With MACE-MPA-0 (machine-learned potential), we obtain for ordered Ge₀.₅Si₀.₅O₂ (I4̄) an energy of formation of -2.38 eV/atom.

With PET-MAD-S 1.6 (machine-learned potential), we obtain for AlB₆N₄P₃ (Cm) (remark: doubtful: it relaxed to a cell whose proportions differ from the given one's by over 8%) an energy of formation of -0.49 eV/atom.

Calculations on Cd2HgSeTe2 (P3m1) with SevenNet-0 (machine-learned potential) yield an energy of formation of -0.41 eV/atom.

With PET-OMAD-S (machine-learned potential), we obtain for AlCu₂Ag (R3m) an energy of formation of -0.09 eV/atom.

Calculations on Pb₃La₅Cl (P6₃/mcm) with PET-OMat-S (machine-learned potential) yield an energy of formation of -0.96 eV/atom.

With PET-OMAD-S (machine-learned potential), we obtain for PbHCl (P63/mmc) an energy of formation of -0.42 eV/atom.

Calculations on RuZrSr₃O₇ (I4mm) with DFT-r2SCAN (remark: doubtful: it includes the strain energy of another functional's geometry) yield an energy of formation of -2.82 eV/atom.

With vdW-DF-C09, we obtain for cubic perovskite SRO (remark: doubtful) an energy of formation of -2.09 eV/atom.

With PET-OMat-S (machine-learned potential), we obtain for Sn₂Au₃Cu₃ (Amm2) an energy of formation of -0.02 eV/atom.

With MACE-MPA-0 (machine-learned potential), we obtain for NiPtCo₂ (Cmmm) an energy of formation of -0.03 eV/atom.

Calculations on PtMoSe₄ (P6̄m2) with vdW-DF-cx yield an energy of formation of -0.28 eV/atom.

With DFT-PBEsol, we obtain for PtMn₃Te₄ (C2/m) (FM ordering) an energy of formation of -0.07 eV/atom.

With DFT-PBEsol, we obtain for CuIr (C2/m) an energy of formation of 0.49 eV/atom.

With DFT-PBEsol, we obtain for Sc4N3F3 (C2) an energy of formation of -2.55 eV/atom.

With rev-vdW-DF2, we obtain for CoFeSe2 (P-4m2) an energy of formation of -0.30 eV/atom.

Calculations on Nb₂YLaO₈ (C2) with MACE-MPA-0 (machine-learned potential) yield an energy of formation of -3.27 eV/atom.

With LAK, we obtain for ordered SnZr₀.₅Ti₀.₅O₃ (P4mm) (remark: doubtful: it includes the strain energy of another functional's geometry) an energy of formation of -2.62 eV/atom.

With PET-OMat-S (machine-learned potential), we obtain for ordered Hg₀.₅Zn₀.₅Se (C2/m) (remark: doubtful: it includes the strain energy of another functional's geometry) an energy of formation of -0.20 eV/atom.

With DFT (LDA), we obtain for CuRh (Cmmm) an energy of formation of 0.18 eV/atom.

With MACE-MPA-0 (machine-learned potential), we obtain for ordered Sn₀.₇₅Si₀.₂₅O₂ (Pmmm) an energy of formation of -1.92 eV/atom.

With AM05, we obtain for Ni2InSb (P21) (remark: doubtful: it includes the strain energy of another functional's geometry) an energy of formation of -0.04 eV/atom.

With DFT-PBEsol, we obtain for a sheet of GeGaSbTe4 an energy of formation of -0.09 eV/atom.

Calculations on Sb₂AlP₂As (Cm) with PBE+D3(BJ) yield an energy of formation of 0.06 eV/atom.

Calculations on GaAlPBi (Pmm2) with PET-OMat-S (machine-learned potential) yield an energy of formation of -0.12 eV/atom.

Calculations on TaWS₄ (P6̄m2) with DFT-r2SCAN (remark: doubtful: it includes the strain energy of another functional's geometry) yield an energy of formation of -1.03 eV/atom.

Calculations on CuScTe2 (R-3m) with DFT-PBEsol yield an energy of formation of -0.62 eV/atom.

With DFT-PBEsol, we obtain for Pb₂CGe (Cm) an energy of formation of 0.92 eV/atom.

Calculations on Sn2CGe (P-4m2) with DFT-PBEsol yield an energy of formation of 0.63 eV/atom.

With DFT-PBEsol, we obtain for InZn₂AgS₄ (I4̄2m) an energy of formation of -0.61 eV/atom.

Calculations on ordered InGa₀.₅Al₀.₅S₃ (R3) (R3 ordering, 50% unlike pairs) with DFT-PBEsol yield an energy of formation of -0.69 eV/atom.

With DFT (LDA), we obtain for VTi₄C₂N₃ (R3m) an energy of formation of -1.76 eV/atom.

Calculations on Ag₂NaBN₂ (I4/mmm) with DFT-PBEsol yield an energy of formation of 0.13 eV/atom.